DFT results

| Crystal | Symmetry | System | Functional | Remark | Result |
|---|---|---|---|---|---|
| ordered AlTe₀.₅Se₀.₅ | P6̄m2 | under +4.5% shear between [112̄0] and [0001] | PBE+D3(BJ) | - | average nearest-neighbour interatomic distance 2.545 Å; distance from selenium to the closest atom in its first coordination shell 2.501 Å; longest Se bond length in the first coordination shell 2.504 Å |
| CaMgZn4As4 | P2/m | - | PBEsol+D3(BJ) | - | volume 18.9 Å^3/atom |
| VCrB7C | Pm | +0.75% biaxial strain in the (001) plane | WC | - | DOS near E_F (about ±0.2 eV) 0.132 states/eV per atom; E(ε) − E(0) 1.780 meV per atom; ⟨σ_∥⟩ (tension positive) 4.683 GPa |
| CsKH₆SnO₆ | R3 | - | SevenNet-0 (machine-learned potential) | - | ΔE_f -1.37 eV per atom |
| TiSi | Cmmm | -2.4% strain along [001], no Poisson relaxation | GGA-PBE | doubtful | E(ε) − E(0) 7.766 meV per atom |
| ordered Hf₀.₅Ti₀.₅WO₄ | Cmm2 | -0.75% (001) biaxial strain | GGA-PBE | - | longest Ti bond length in the first coordination shell 2.132 Å; out-of-plane strain ε_⊥ for the (001) orientation 0.841 % |
| Ga₅N₂As₃ | I4̄m2 | - | DFT-LDA | - | calculated band gap 0.00 eV |
| LaLuO3 | C2/m | +1% uniaxial strain along [100] | MACE-MPA-0+D3(BJ) (machine-learned potential) | - | volume 14.5 Å^3/atom |
| AuGaNI | R3m | - | r2SCAN+D3(BJ) | - | DOS near E_F (about ±0.2 eV) 0.297 states/eV per atom; avg. Fermi velocity v_F 6.796 10⁵ m/s |
| B₆N₅P | Cm | +2% (010) biaxial strain | GGA-PBEsol | - | E(ε) − E(0) 13.23 meV per atom; ⟨σ_∥⟩ (tension positive) 15.40 GPa |
| Cu₃Br₂I | I4/mmm | - | GFN1-xTB (tight binding) | - | calculated E_g^dir 1.843 eV |
| Ba2SrTi3O9 | Pmm2 | +1% uniaxial strain along [100], other dimensions held | rigid-ion Morse (force field) | doubtful | E(ε) − E(0) 0.888 meV per atom; uniaxial stress (tension positive) 2.228 GPa |